Calculations on an ordered monolayer of the thiol C4H10S (R-SH → RS* + ½ H2, R = butyl) on bare Al(111) (4.84 molecules per nm², 1 per cell) with r²SCAN+rVV10 on rev-vdW-DF2 geometries (remark: not checked against measurements; a thicker slab binds a little more weakly) yield a ΔE_rxn per molecule (vs uncoated surface + gas, negative if favourable) of -1.37 eV. With rev-vdW-DF2, we obtain for an ordered monolayer of the phosphonic acid C12H27O3P (R-PO(OH)2 → RPO3H* + ½ H2, R = dodecyl) on bare Pd(111) (5.09 molecules per nm², 1 per cell) (remark: not checked against measurements; r2SCAN+rVV10's magnetism here may be an artefact) a ΔE_rxn per molecule (vs uncoated surface + gas, negative if favourable) of -1.73 eV, a ΔE_rxn per unit area (vs uncoated surface + gas, negative if exothermic) of -8.8 eV/nm² and a substrate work function before coating of 5.61 eV. With r²SCAN+rVV10 on rev-vdW-DF2 geometries, we obtain for an ordered monolayer of the thiol C6HF5S (R-SH → RS* + ½ H2, R = pentafluorophenyl) on bare RuAl(110) (3.99 molecules per nm², 2 per cell) (remark: not checked against measurements; r2SCAN+rVV10's magnetism here may be an artefact; a packing with broken molecules is lower, so the layer may not last) a ΔE_rxn per molecule (vs uncoated surface + gas, negative if favourable) of -2.44 eV. Calculations on an ordered monolayer of the thiol C4H10S (R-SH → RS* + H*, R = butyl, H* on a surface anion) on bare tetragonal SrTiO3(001), SrO-ended (4.95 molecules per nm², 3 per cell) with optB88-vdW on rev-vdW-DF2 geometries (remark: not checked against measurements; protons moved, so the layer isn't quite the equation's product) yield a ΔE_rxn per molecule (vs uncoated surface + gas, negative if favourable) of -1.60 eV. Calculations on an ordered monolayer of the phosphonic acid C7H9O3P (R-PO(OH)2 → RPO3H* + ½ H2, R = benzyl) on pristine Ag(111) (4.63 molecules/nm², 2 per cell) with BEEF-vdW on rev-vdW-DF2 geometries (remark: not checked against measurements) yield a ΔE_rxn per molecule (vs uncoated surface + gas, negative if favourable) of -0.97 eV and a substrate work function before coating of 4.65 eV. With BEEF-vdW on rev-vdW-DF2 geometries, we obtain for an ordered monolayer of the carboxylic acid C19H38O2 (R-COOH → RCOO* + H*, R = octadecyl, H* on a surface anion) on bare GaN(10-10) (4.06 molecules per nm², 2 per cell) (remark: not checked against measurements) a ΔE_rxn per molecule (vs uncoated surface + gas, negative if favourable) of -4.07 eV. Calculations on an ordered monolayer of the phosphonic acid C8H19O3P (R-PO(OH)2 → RPO3H* + ½ H2, R = octyl) on bare WC(0001), ending in W (3.9 molecules/nm², 2 per cell) with optB88-vdW on rev-vdW-DF2 geometries (remark: not checked against measurements) yield a ΔE_rxn per molecule (vs uncoated surface + gas, negative if favourable) of -3.65 eV. With BEEF-vdW on rev-vdW-DF2 geometries, we obtain for an ordered monolayer of the amine C18H39N (R-NH2 → RNH2*, R = octadecyl) on bare tetragonal W2N(001), of the β-Mo2N type (5.46 molecules per nm², 1 per cell) (remark: not checked against measurements; the uncoated surface has a lower, rebuilt form) a ΔE_rxn per molecule (vs uncoated surface + gas, negative if favourable) of -1.83 eV. With rev-vdW-DF2, we obtain for an ordered monolayer of the phosphonic acid C11H26NO3P (R-PO(OH)2 → RPO3H* + H*, R = 11-aminoundecyl, H* on a surface anion) on pristine m-WO3(001) (3.69 molecules/nm², 2 per cell) (remark: not checked against measurements; protons moved, so the layer isn't quite the equation's product) a ΔE_rxn per molecule (vs uncoated surface + gas, negative if favourable) of -2.80 eV and a ΔE_rxn per unit area (vs uncoated surface + gas, negative if exothermic) of -10.3 eV/nm². With BEEF-vdW on rev-vdW-DF2 geometries, we obtain for an ordered monolayer of the carboxylic acid C12H25NO2 (R-COOH → RCOO* + H*, R = 11-aminoundecyl, H* on a surface anion) on clean TiO2 anatase (101) (3.45 molecules/nm², 2 per cell) (remark: not checked against measurements) a ΔE_rxn per molecule (vs uncoated surface + gas, negative if favourable) of -1.77 eV. With r²SCAN+rVV10 on rev-vdW-DF2 geometries, we obtain for an ordered monolayer of the sulfonic acid C6H6O3S (R-SO3H → RSO3* + ½ H2, R = phenyl) on pristine Rh(111) (3.22 molecules/nm², 1 per cell) (remark: not checked against measurements) a ΔE_rxn per molecule (vs uncoated surface + gas, negative if favourable) of -1.71 eV and a substrate work function before coating of 5.25 eV. With optB88-vdW on rev-vdW-DF2 geometries, we obtain for an ordered monolayer of the amine C18H39N (R-NH2 → RNH2*, R = octadecyl) on bare Re(0001) (5.08 molecules per nm², 1 per cell) (remark: not checked against measurements) a ΔE_rxn per molecule (vs uncoated surface + gas, negative if favourable) of -2.88 eV. Calculations on an ordered monolayer of the phosphonic acid C4H11O3P (R-PO(OH)2 → RPO3* + H2, R = butyl) on pristine Ta(110) (3.72 molecules/nm², 2 per cell) with rev-vdW-DF2 (remark: not checked against measurements) yield a ΔE_rxn per molecule (vs uncoated surface + gas, negative if favourable) of -4.32 eV, a ΔE_rxn per unit area (vs uncoated surface + gas, negative if exothermic) of -16.1 eV/nm² and a substrate work function before coating of 4.99 eV. With BEEF-vdW on rev-vdW-DF2 geometries, we obtain for an ordered monolayer of the thiol C12H23F3S (R-SH → RS* + H*, R = 12,12,12-trifluorododecyl, H* on a surface anion) on bare (0001) surface of α-Al2O3 (3.83 molecules/nm², 3 per cell) (remark: not checked against measurements; protons moved, so the layer isn't quite the equation's product; includes a rearrangement of the surface; a surface atom has sunk, which raises the work function, and another form may be as low) a ΔE_rxn per molecule (vs uncoated surface + gas, negative if favourable) of -2.13 eV. Calculations on an ordered monolayer of the phosphonic acid C12H27O3P (R-PO(OH)2 → RPO3H* + ½ H2, R = dodecyl) on pristine Cu(110) (4.46 molecules/nm², 2 per cell) with rev-vdW-DF2 (remark: not checked against measurements; a thicker slab binds a little more weakly) yield a ΔE_rxn per molecule (vs uncoated surface + gas, negative if favourable) of -2.91 eV and a ΔE_rxn per unit area (vs uncoated surface + gas, negative if exothermic) of -13.0 eV/nm². With BEEF-vdW on rev-vdW-DF2 geometries, we obtain for an ordered monolayer of the amine C12H27N (R-NH2 → RNH2*, R = dodecyl) on bare Ti(0001) (4.49 molecules per nm², 1 per cell) (remark: not checked against measurements; r2SCAN+rVV10's magnetism here may be an artefact; without spin, though the layer may be magnetic) a ΔE_rxn per molecule (vs uncoated surface + gas, negative if favourable) of -1.66 eV. With BEEF-vdW on rev-vdW-DF2 geometries, we obtain for an ordered monolayer of the thiol C6H6S (R-SH → RS* + ½ H2, R = phenyl) on pristine Ni(111) (4.81 molecules/nm², 2 per cell) (remark: not checked against measurements) a ΔE_rxn per molecule (vs uncoated surface + gas, negative if favourable) of -1.32 eV and a substrate work function before coating of 5.28 eV. Calculations on an ordered monolayer of the carboxylic acid C12H24O3 (R-COOH → RCOO* + ½ H2, R = 11-hydroxyundecyl) on bare Co(0001) (4.76 molecules per nm², 1 per cell) with BEEF-vdW on rev-vdW-DF2 geometries (remark: not checked against measurements) yield a ΔE_rxn per molecule (vs uncoated surface + gas, negative if favourable) of -1.53 eV and a substrate work function before coating of 5.14 eV. With rev-vdW-DF2, we obtain for an ordered monolayer of the carboxylic acid C7H5F9O2 (R-COOH → RCOO* + H*, R = 1H,1H,2H,2H-perfluorohexyl, H* on a surface anion) on pristine m-HfO2(-111) (3.44 molecules/nm², 3 per cell) (remark: not checked against measurements) a ΔE_rxn per molecule (vs uncoated surface + gas, negative if favourable) of -2.65 eV and a ΔE_rxn per unit area (vs uncoated surface + gas, negative if exothermic) of -9.1 eV/nm².